LAK ΔSCF on r2SCAN geometries predicts that an O atom (neighbours Ga at 1.84 Å (which has 4 O), Zn at 2.05 Å (4 O), Zn at 2.14 Å (4 O), Zn at 2.21 Å (5 O)) in low-density non-crystalline InGaZnO4 (mass density 5.53 g/cm³) (pristine, quenched model 5) (remark: not checked against measurements; a learned potential made the glass) has a core-level O 1s binding-energy shift (relative to its element's mean in the defect-free film) of -0.05 eV.
DLPNO-CCSD(T)/CBS//B3LYP-D4 plus ωB97M-V/SMD solvation predicts that Si–O bond cleavage by H3PO4 in the low-k organosilicate cluster model Si(CH3)(OH)2-OSiH3 in aqueous solution (3 additional explicit water molecules, 1 M etchant, associative mechanism) (remark: this method missed its lab check) has a Gibbs energy barrier at 25 °C (largest rise from the reactants or any minimum reached first) of 96.3 kJ/mol and a log10 of the Eyring rate per bond in s⁻¹ (25 °C, 1 mol/L of etchant) of -4.1.
r2SCAN+rVV10 predicts that the band of the bend of OH bonded to Si (mixed with the motion of the slab's own bonds; Si-O stretch of OH bonded to Si; 2 modes per cell) at the reacting site before the step O-H* + SiH2I2 → O-SiH2I* + HI on (101)-oriented alpha-cristobalite SiO2 with 4.9 Q3 Si-OH surface sites per nm² (1.6 nm² per periodic cell) (remark: not checked against measurements) has an infrared intensity (per cell, field normal to the surface) of 2.3 km/mol.
ωB97M-V//r2SCAN+rVV10 gives the reaction InMe3 → InC2H6* + CH3* (InMe3 = trimethylindium) on amorphous Al2O3 with 7.2 OH/nm² (in-plane cell area 1.11 nm²) (remark: not checked against measurements; one patch of a glass that a learned potential made; the slab has a lower form) a reaction energy (from the separated reactants to the adsorbed products, with the surface annealed) of -1.54 eV.
hybrid DFT (HSE06) predicts that beta-Ga2O3 (C2/m) (octahedral Ga site) has a distance from Ga to O (the 2 nearest O) of 1.94 Å, a stretching force constant between Ga and O (the 2 nearest O) of 5.8 eV/Å², a distance from Ga to O (the 3rd nearest O) of 1.94 Å, a stretching force constant between Ga and O (the 3rd nearest O) of 5.4 eV/Å², a distance from Ga to O (the 4th nearest O) of 2.01 Å and a stretching force constant between Ga and O (the 4th nearest O) of 3.1 eV/Å².
RPBE//rev-vdW-DF2 predicts that CH3CH(CH3)OH(ad) → CH3CH(CH3)O(ad) + H(ad) on EtCp/Ru(0001) (EtCp precoverage 1.9 × 10¹⁴ cm⁻²) (slab cell with a surface area of 1.59 nm²) (remark: any barrier to entering the layer is left out) has an energy of the transition state relative to the gas-phase reactant of 0.97 eV.
RPBE//r2SCAN+rVV10 predicts that the removal of one surface atom as Si(g) on 4H-SiC(0001), with one OH on each top Si atom (0.98 nm² slab cell) (remark: not checked against measurements; an upper bound; on the hexagonally stacked one of this polytype's two terraces) has a removal energy (at the easiest site found, with any ligands taken from the surface) of 10.73 eV.
PBE0-D3(BJ)//ωB97X-D3(BJ) predicts that gaseous WCp⁺ (quintet, cation of: (cyclopentadienyl)tungsten) (remark: the singlet is spin-contaminated, so the true gap may differ much; a ground state's spin is unsure; the ion may have a lower form) has an electronic energy of the singlet relative to the quintet of 0.28 eV.